Computed values

Crystal; Symmetry; Case; Theory; Remark; Result
Al2InAs3; I-4m2, tetragonal; -; DD-r2SCANH; -; theoretical smallest direct gap 2.001 eV
MoWZn2N4; P-6m2, hexagonal; -; LDA; doubtful: the gap is so narrow that the bands may be inverted; electron effective mass 0.48 m_e
W2MoSi6; Fmmm; -; r²SCAN; -; density of states within about 0.2 eV of the Fermi level 0.067 states/eV per atom
CdZn5S4Se2; P3m1; +2.25% shear strain between [0001] and [11-20]; PBEsol; -; static dielectric constant 9.6
VZr2HfN2; Amm2, orthorhombic; -; PBEsol; -; volume 14.2 Å³/atom
MnHgS2; Pmc21; -; HSE06; not the ground state; theoretical band gap 1.12 eV
Pr2LiO3H; Immm, orthorhombic; -; r²SCAN; -; largest spin moment on one atom 1.902 μB
AcNaSbH; P-6m2, hexagonal; -; MACE-MPA-0 (machine-learned potential); -; volume 23.3 Å³/atom